Q: What does r2SCAN with HSE06 band edges give for Cᵢ in ZrO₂ (space group Pca2₁, #29) (remark: a lower state may be missing; such peaks were too low in GaN)?
A: The luminescence peak if a centre of charge +3 captures a hole radiatively is 1.05 eV.